DFT results

Crystal & Symmetry & System & Theory & Result \\
\hline
Sc3In2N5 & I4/mmm & +0.75% biaxial strain in the (110) plane & MACE-MPA-0 (machine-learned potential) & strain energy E$_{s}$ 1.290 meV per atom; avg. in-plane stress (+ = tension) 2.229 GPa \\
Zn$_{2}$CdTe$_{3}$ & No. 156 & uniaxially strained by +2% along [1$\bar{1}$00] & bond-order (force field) & strain energy E$_{s}$ 1.572 meV per atom; axial stress under uniaxial loading (tensile positive) 0.671 GPa \\
AlInCu$_{2}$O$_{4}$ & No. 12 & uniaxially strained by -0.8% along [010] & LDA & strain energy E$_{s}$ 0.490 meV per atom; axial stress under uniaxial loading (tensile positive) -1.495 GPa \\
Sn$_{3}$GeTe$_{3}$Se & No. 160 & -3% biaxial strain parallel to (0001), zero out-of-plane strain & PBE & strain energy E$_{s}$ 15.01 meV per atom; avg. in-plane stress (+ = tension) -2.587 GPa \\